First-principles data

ordered Sc₀.₅In₀.₅N (space group #33); r²SCAN with independent particles and HSE06's gap, at 589 nm; birefringence at 589 nm, if that lies below the direct gap 0.049; refractive index at 589 nm, if that lies below the direct gap 2.49
F₆In₂Mn (space group #74); r²SCAN+rVV10 with independent particles and HSE06's gap, at 589 nm; birefringence at 589 nm, if that lies below the direct gap 0.064; refractive index at 589 nm, if that lies below the direct gap 1.60
ordered AlAs₀.₅P₀.₅ (space group #115); r²SCAN with independent particles and HSE06's gap, at 589 nm; birefringence at 589 nm, if that lies below the direct gap 0.008; refractive index at 589 nm, if that lies below the direct gap 2.96
O₄SnZr (space group #65); r²SCAN with independent particles and HSE06's gap, at 589 nm; birefringence at 589 nm, if that lies below the direct gap 0.120; refractive index at 589 nm, if that lies below the direct gap 2.03
Y2Hf2O5S2 (space group I4/mmm); r²SCAN with independent particles and HSE06's gap, at 589 nm; birefringence at 589 nm, if that lies below the direct gap 0.006; refractive index at 589 nm, if that lies below the direct gap 2.24
HfSiO4 (space group I41/amd); r²SCAN with independent particles and HSE06's gap, at 589 nm; birefringence at 589 nm, if that lies below the direct gap 0.057; refractive index at 589 nm, if that lies below the direct gap 1.88
ZnAl2O4 spinel (space group Fd-3m); r²SCAN with independent particles and HSE06's gap, at 589 nm; birefringence at 589 nm, if that lies below the direct gap 0.000; refractive index at 589 nm, if that lies below the direct gap 1.75
Mg3HgTe4 (space group I-42m); r²SCAN with independent particles and G0W0's gap, at 589 nm; birefringence at 589 nm, if that lies below the direct gap 0.020; refractive index at 589 nm, if that lies below the direct gap 2.57
CsFeO2 (space group Fd-3m); r²SCAN+U with independent particles and r²SCAN+U's gap, at 589 nm; birefringence at 589 nm, if that lies below the direct gap 0.000; refractive index at 589 nm, if that lies below the direct gap 2.05
pseudobrookite ferric titanate; r²SCAN+U with independent particles and r²SCAN+U's gap, at 589 nm; birefringence at 589 nm, if that lies below the direct gap 0.037; refractive index at 589 nm, if that lies below the direct gap 2.56
defect chalcopyrite zinc thiogallate; r²SCAN with independent particles and HSE06's gap, at 589 nm; birefringence at 589 nm, if that lies below the direct gap 0.003; refractive index at 589 nm, if that lies below the direct gap 2.46
pyrophanite (manganese titanate); r²SCAN+U with independent particles and r²SCAN+U's gap, at 589 nm; birefringence at 589 nm, if that lies below the direct gap 0.139; refractive index at 589 nm, if that lies below the direct gap 2.60
AuO₃Se (space group #2); r²SCAN with independent particles and HSE06's gap, at 589 nm; birefringence at 589 nm, if that lies below the direct gap 0.431; refractive index at 589 nm, if that lies below the direct gap 2.25
O₅PdSe₂ (space group #15); r²SCAN with independent particles and HSE06's gap, at 589 nm; birefringence at 589 nm, if that lies below the direct gap 0.048; refractive index at 589 nm, if that lies below the direct gap 2.09
AlInO₄Zn (space group #63); r²SCAN with independent particles and HSE06's gap, at 589 nm; birefringence at 589 nm, if that lies below the direct gap 0.028; refractive index at 589 nm, if that lies below the direct gap 1.87
P2O5 (space group Fdd2); r²SCAN with independent particles and HSE06's gap, at 589 nm; birefringence at 589 nm, if that lies below the direct gap 0.048; refractive index at 589 nm, if that lies below the direct gap 1.58
Cu₃Ge₅K₂O₁₄ (space group #2); r²SCAN+U with independent particles and r²SCAN+U's gap, at 589 nm; birefringence at 589 nm, if that lies below the direct gap 0.193; refractive index at 589 nm, if that lies below the direct gap 1.93
wolframite-type manganese tungstate; r²SCAN+U with independent particles and r²SCAN+U's gap, at 589 nm; birefringence at 589 nm, if that lies below the direct gap 0.272; refractive index at 589 nm, if that lies below the direct gap 2.54
Mg₂MnO₆W (space group #146); r²SCAN+U with independent particles and r²SCAN+U's gap, at 589 nm; birefringence at 589 nm, if that lies below the direct gap 0.081; refractive index at 589 nm, if that lies below the direct gap 2.29
defect chalcopyrite Al₂CdTe₄; r²SCAN with independent particles and HSE06's gap, at 589 nm; birefringence at 589 nm, if that lies below the direct gap 0.008; refractive index at 589 nm, if that lies below the direct gap 2.96
BeCs₂O₂ (space group #14); r²SCAN+rVV10 with independent particles and HSE06's gap, at 589 nm; birefringence at 589 nm, if that lies below the direct gap 0.057; refractive index at 589 nm, if that lies below the direct gap 1.79
Th3N4 (space group R-3m); r²SCAN with independent particles and HSE06's gap, at 589 nm; birefringence at 589 nm, if that lies below the direct gap 0.094; refractive index at 589 nm, if that lies below the direct gap 2.88